Simulation summary

Crystal	Space group	Method	Result
Sr2AsI	R-3m	r2SCAN+rVV10	D_calc 4.42 g/cm^3; formation energy ΔE_cp relative to the most competing phases -57 meV/atom; atomisation energy per atom 3.81 eV/atom
(100) Ag11Sb surface	Cmcm	DFT (r2SCAN)	work function φ 4.45 eV